Computed values

Within r²SCAN+rVV10, C8H6FNO (P21) is found to have a number of electrons in occupied 2p states per N atom of 3.7, a N 2p-band center vs. VBM (occupied states) of -6.51 eV, a number of electrons in occupied 2p states per F atom of 5.3 and a F 2p-band center vs. VBM (occupied states) of -6.33 eV.